Computed values

r2SCAN run on Ra3Bi4O12 (Im-3m) finished: shear modulus = 75 GPa, Young's modulus = 186 GPa